P adatom on W(100) by RPBE (remark: not checked against measurements) => adatom adsorption energy E_ads (gas-phase atom as zero, negative if bound) -6.344 eV
hydrogen-terminated silicon (100)-(2×1) with one hydrogen atom at each end of every dimer, band of the C-H stretch of CH2 bonded to C and N (the highest in wavenumber of 4 such; one mode per cell) at the reacting site after the step Si-H* + Hf(NEt2)4 → Si-Hf(NEt2)3* + HNEt2, 1.2 nm² per periodic cell by rev-vdW-DF2 (remark: the product may have lower forms) => harmonic frequency ω 2969 cm-1
V2N (space group P-31m), vacancy-assisted Au migration, V-site substitutional–vacancy pair, vacancy also on the V site by optB86b-vdW on r2SCAN geometries (remark: not checked against measurements; activation energies built on it missed their lab check) => migration barrier within the (001) plane 3.17 eV, upper-bound activation energy for migration in three dimensions 3.22 eV, maximum saddle-point energy of the dopant-moving jumps, with the lowest dopant–vacancy pair as zero 3.17 eV
NH2/NH-terminated a-Si3N4 (4.3 NH2 nm⁻², 4.3 NH nm⁻²), N atom (in a molecule with no bond to the surface; bonded to 2 C and Si; one of 2 alike) of intact adsorbed SiMe2(NMe2)2, coverage 0.86 × 10¹⁴ cm⁻² by PBEsol ΔSCF on r2SCAN+rVV10 geometries (remark: not checked against measurements; one small patch, and a learned potential made the glass; the surface is metastable, as it has a lower form) => N 1s core-level binding energy minus that of N bonded to 2 C and one Si in SiMe2(NMe2)2(g) -0.66 eV
isolated Cr adatom at the A-type step (square microfacet) of Ag(111) by r2SCAN+rVV10 (remark: this method missed its lab check on barriers) => hop barrier on the terrace at the top of the step 0.052 eV, step-edge diffusion barrier (hopping along the step's foot) 0.254 eV, step-descent barrier by hopping, from the upper step edge 0.454 eV, Ehrlich-Schwoebel (ES) barrier, hopping mechanism, as descent saddle minus terrace saddle 0.442 eV, push-out barrier for step descent, from the upper edge 0.330 eV, additional step-edge barrier for exchange descent, taken as descent saddle energy minus terrace saddle energy 0.318 eV
thermal ALD recipe for RhAl that doses [RhCl(CO)2]2 first, Al(CH3)3 second and H2 last onto (110)-oriented, Al/Rh-terminated RhAl, doses: 10 Pa for 2 s then 100 Pa for 10 s then 100 Pa for 10 s, with 5 s purges by a mean-field microkinetic model on optB88-vdW//rev-vdW-DF2 (worse than guessing on published processes) (remark: this model missed its lab check; growth from the precursor alone may be false; the model has no sink for the precursor's carbon, so any that stays limits growth; self-limited growth, off the film's composition, with solid C favoured) => net Al growth per cycle at 200 °C 0.91 atoms/nm²
hydroxylated α-Al2O3(0001) with 5.1 terminal and 5.1 bridging OH per nm², etch step *Al + *OH + HBr(g) → *Al-Br + H2O(g) (HBr turning OH into H2O), A_cell = 1.37 nm² by transition-state theory on RPBE//r2SCAN+rVV10 (remark: not checked against measurements; a barrierless path may exist; a higher saddle may lie on the way; other bonds change too; the products lie above the transition state; the saddle covers only a later part of the step) => log (base 10) of the forward rate constant in 1/s at 25 °C, with the barrier measured from the start of the path 9.1, log (base 10) of the forward rate constant in 1/s at 250 °C, with the barrier measured from the start of the path 10.5
bare InP(110), surface In atom (bonded to 3 P, and to Cl of the adsorbate; 0.3 Å below the adsorbate-free surface's top heavy atom) beside reacted SiCl4 (split into Cl3Si (on P) and Cl (on In)), coverage 0.68 per nm² by PBEsol ΔSCF on r2SCAN+rVV10 geometries (remark: its lab check passed, but had no case like this; other products may be lower) => E_B(In 3d5/2) − E_B(substrate In 3d5/2) 0.08 eV
PdSi (space group Pnma), freestanding 0.86-nm-thick (010)-oriented thin film, 5-atomic-layer-thick film by RPBE on rescaled r2SCAN geometries (remark: this method missed its lab check on elements' work functions) => Φ 4.54 eV
Ni2Al3(11-20) slab (space group P-3m1), Ni2Al3-type, 16.0 Å slab (1×1 relaxation cell), mixed Ni/Al termination on each face, interplanar spacing at the cut 2.00 Å, Al at 0.05 Å depth from the outermost atom by r2SCAN meta-GGA => outward relaxation relative to the bulk-terminated position -0.01 Å, magnitude of the lateral shift from the unrelaxed bulk position 0.04 Å, q_Bader 1.41 e, shortest aluminum-nickel distance 2.411 Å
HfZrO4 (space group Pc), N on O's site next to Y on Zr's site, polar orthorhombic phase, Hf and Zr in alternate (001) planes, charge +3, at a 3-fold site of O, C1 symmetry, local vibrational mode: the highest of 2, mainly a stretch of O-N by r2SCAN meta-GGA (remark: its lab check passed, but had no case like this) => harmonic ¹⁴N → ¹⁵N isotope shift for the defect N atom -21.5 cm-1, ¹⁶O → ¹⁸O isotope shift of the harmonic frequency for an O atom 1.34 Å from the defect N atom -21.4 cm-1
rhombohedral Bi2Te3 (space group R-3m), Cr on Bi's site, with the pure elements as reservoirs by HSE06 hybrid DFT (remark: a hybrid suits this metal reservoir poorly; not checked against measurements) => formation energy in the -1 charge state with the Fermi level at the valence band maximum 0.27 eV